Crystal  Case  Functional  Remark  Standard Gibbs free energy change at 25 °C [kJ/mol]
aqueous conversion of [Mg(HO2)(H2O)5]⁺ (octahedral, singlet, ligand bound by 1 O, protonated at O) to [Mg(HO2)(H2O)4]⁺ (trigonal bipyramidal, singlet, ligand bound by 1 O, protonated at O)  balanced by liquid water; ligand, in any protonation state: peroxide  LC-ωPBE-D3(BJ)/SMD//B3LYP-D4 with no outer waters  not checked against measurements  4.4
aqueous conversion of [Cu(NH2OH)2(H2O)4]²⁺ (octahedral, doublet, ligand bound by 1 O on N and 1 amine N, protonated at O on N and amine N) to [Cu(NH2OH)2(H2O)4]²⁺ (octahedral, doublet, ligand bound by 2 amine N, protonated at O on N ×2)  ligand, in any protonation state: hydroxylamine  r2SCAN-D4/SMD//B3LYP-D4 with no outer waters  not checked against measurements  5.0
aqueous conversion of [Cu(CN)(H2O)3] (roughly tetrahedral, singlet, ligand bound by 1 C) to [Cu(CN)(H2O)] (linear, singlet, ligand bound by 1 C)  balanced by liquid water; ligand, in any protonation state: cyanide  r2SCAN-D4/SMD//B3LYP-D4 with no outer waters  not checked against measurements  3.0
the aqueous conversion of [Zr(HPO4)(H2PO4)(OH)(H2O)4] (pentagonal bipyramidal, singlet, ligand bound by 2 phosphoryl O, protonated at phosphoryl O ×3) to [Zr(HPO4)(H2PO4)(OH)(H2O)3] (pentagonal bipyramidal, singlet, ligand bound by 3 phosphoryl O, protonated at phosphoryl O ×3)  balanced by liquid water; ligand, in any protonation state: phosphate  ωB97M-V/SMD//B3LYP-D4 with no outer waters  not checked against measurements  -18.5
aqueous conversion of [Co(NO3)(OH)(H2O)4] (octahedral, quartet, ligand bound by 1 O) to [Co(NO3)(OH)(H2O)2] (trigonal bipyramidal, quartet, ligand bound by 2 O)  balanced by liquid water; ligand, in any protonation state: nitrate  PBE0-D3(BJ)/SMD//B3LYP-D4 with no outer waters  not checked against measurements  -9.5
aqueous conversion of [ZnI(H2O)5]⁺ (octahedral, singlet) to [ZnI(H2O)3]⁺ (tetrahedral, singlet)  balanced by liquid water  ωB97M-V/SMD//B3LYP-D4 with no outer waters  not checked against measurements  1.2
the aqueous conversion of C5H2F6O2 (singlet, closed by a hydrogen bond from an acidic OH to another of its oxygens, protonated at carbonyl O) to C5H2F6O2 (singlet, protonated at C)  ligand, in any protonation state: hexafluoroacetylacetonate  ωB97M-V/SMD//B3LYP-D4 with no outer waters  not checked against measurements  6.2
aqueous conversion of [TaO(C3H7NO2)(OH)3(H2O)] (distorted octahedral, singlet, ligand bound by 1 carboxyl O, protonated at amine N) to [TaO(C3H6NO2)(OH)2] (square pyramidal, singlet, ligand bound by 1 amine N and 1 carboxyl O)  balanced by liquid water; ligand, in any protonation state: L-alaninate  r2SCAN-D4/SMD//B3LYP-D4 with no outer waters  not checked against measurements  11.5
aqueous conversion of [NbO(C6H5O2)(OH)2(H2O)] (distorted octahedral, singlet, ligand bound by 1 phenolic O and 1 phenolic OH, protonated at coordinated phenolic O) to [Nb(C6H4O2)(OH)3(H2O)] (octahedral, singlet, ligand bound by 2 phenolic O)  balanced by liquid water; ligand, in any protonation state: catecholate  r2SCAN-D4/SMD//B3LYP-D4 with no outer waters  not checked against measurements  -19.5
aqueous conversion of [Cd(H3SiO4)(H2O)5]⁺ (octahedral, singlet, ligand bound by 1 O, protonated at O ×3) to [Cd(H3SiO4)(H2O)6]⁺ (pentagonal bipyramidal, singlet, ligand bound by 1 O, protonated at O ×3)  balanced by liquid water; ligand, in any protonation state: silicate  PBE0-D3(BJ)/SMD//B3LYP-D4 with no outer waters  not checked against measurements  19.2
the aqueous conversion of [VOCl2(OH)(H2O)2] (distorted octahedral, singlet) to [VOCl2(OH)] (tetrahedral, singlet)  balanced by liquid water  r2SCAN-D4/SMD//B3LYP-D4 with no outer waters  not checked against measurements  -2.2
aqueous conversion of [Ni(NO2)(H2O)4]⁺ (octahedral, triplet, ligand bound by 2 O) to [Ni(NO2)(H2O)5]⁺ (octahedral, triplet, ligand bound by 1 N)  balanced by liquid water; ligand, in any protonation state: nitrite  ωB97M-V/SMD//B3LYP-D4 with 12 explicit outer waters and a learned potential's vibrations  not checked against measurements; unsure by about 10 kJ/mol  12.0
aqueous conversion of [TaO(NH3)(OH)3(H2O)] (distorted octahedral, singlet) to [Ta(NH3)(OH)5] (octahedral, singlet)  balanced by liquid water  LC-ωPBE-D3(BJ)/SMD//B3LYP-D4 with no outer waters  not checked against measurements  -9.7
aqueous conversion of [In(CN)(H2O)6]²⁺ (pentagonal bipyramidal, singlet, ligand bound by 1 C) to [In(CN)(H2O)5]²⁺ (octahedral, singlet, ligand bound by 1 C)  balanced by liquid water; ligand, in any protonation state: cyanide  ωB97M-V/SMD//B3LYP-D4 with 12 explicit outer waters and a learned potential's vibrations  not checked against measurements; unsure by about 10 kJ/mol  3.0
aqueous conversion of [SiO2F2]²⁻ (tetrahedral, singlet) to [SiF2(OH)4]²⁻ (octahedral, singlet)  balanced by liquid water  PBE0-D3(BJ)/SMD//B3LYP-D4 with no outer waters  not checked against measurements  13.9
aqueous conversion of [Hf(C5H7O2)(OH)(H2O)4]²⁺ (capped trigonal prismatic, singlet, ligand bound by 2 carbonyl O) to [Hf(C5H7O2)(OH)(H2O)5]²⁺ (dodecahedral, singlet, ligand bound by 2 carbonyl O)  balanced by liquid water; ligand, in any protonation state: acetylacetonate  ωB97M-V/SMD//B3LYP-D4 with 12 explicit outer waters and a learned potential's vibrations  not checked against measurements; unsure by about 10 kJ/mol  6.0
aqueous conversion of [Ge(H2O)4]²⁺ (distorted seesaw, singlet) to [Ge(H2O)5]²⁺ (square pyramidal, singlet)  balanced by liquid water  PBE0-D3(BJ)/SMD//B3LYP-D4 with no outer waters  not checked against measurements  9.4
aqueous conversion of [Pd(C6H4N3)(H2O)3]⁺ (square planar, singlet, ligand bound by 1 ring N) to [Pd(C6H5N3)(OH)(H2O)2]⁺ (square planar, singlet, ligand bound by 1 ring N, protonated at ring N)  balanced by liquid water; ligand, in any protonation state: benzotriazole  r2SCAN-D4/SMD//B3LYP-D4 with no outer waters  not checked against measurements  -6.3
the aqueous conversion of [Hf(H2NSO3)(OH)3(H2O)2] (distorted octahedral, singlet, ligand bound by 1 sulfuryl O) to [Hf(H2NSO3)(OH)3(H2O)3] (pentagonal bipyramidal, singlet, ligand bound by 1 sulfuryl O)  balanced by liquid water; ligand, in any protonation state: sulfamate  LC-ωPBE-D3(BJ)/SMD//B3LYP-D4 with no outer waters  not checked against measurements  35.2
the aqueous conversion of [TiO(H3PO4)(H2O)4]²⁺ (distorted octahedral, singlet, ligand bound by 1 phosphoryl O, protonated at phosphoryl O ×3) to [TiO(H3PO4)(H2O)5]²⁺ (pentagonal bipyramidal, singlet, ligand bound by 1 phosphoryl O, protonated at phosphoryl O ×3)  balanced by liquid water; ligand, in any protonation state: phosphate  ωB97M-V/SMD//B3LYP-D4 with no outer waters  not checked against measurements  23.5
aqueous conversion of [Hf(C2O4)2(H2O)4] (square antiprismatic, singlet, ligand bound by 4 carboxyl O) to [Hf(C2O4)2(H2O)3] (capped trigonal prismatic, singlet, ligand bound by 4 carboxyl O)  balanced by liquid water; ligand, in any protonation state: oxalate  r2SCAN-D4/SMD//B3LYP-D4 with no outer waters  not checked against measurements  7.5
aqueous conversion of [Fe(CN)4(H2O)2]⁻ (octahedral, doublet, ligand bound by 4 C) to [Fe(CN)4(H2O)2]⁻ (octahedral, sextet, ligand bound by 4 C)  ligand, in any protonation state: cyanide  PBE0-D3(BJ)/SMD//B3LYP-D4 with no outer waters  not checked against measurements  46.5
the aqueous conversion of [Zn(C3H6NO2)(H2O)4]⁺ (octahedral, singlet, ligand bound by 1 amine N and 1 carboxyl O) to [Zn(C3H6NO2)(H2O)3]⁺ (trigonal bipyramidal, singlet, ligand bound by 1 amine N and 1 carboxyl O)  balanced by liquid water; ligand, in any protonation state: β-alaninate  LC-ωPBE-D3(BJ)/SMD//B3LYP-D4 with no outer waters  not checked against measurements  1.7
the aqueous conversion of [Bi(C6H4O2)(H2O)3]⁺ (roughly square pyramidal, singlet, ligand bound by 2 phenolic O) to [Bi(C6H4O2)(H2O)5]⁺ (pentagonal bipyramidal, singlet, ligand bound by 2 phenolic O)  balanced by liquid water; ligand, in any protonation state: catecholate  r2SCAN-D4/SMD//B3LYP-D4 with no outer waters  not checked against measurements  2.1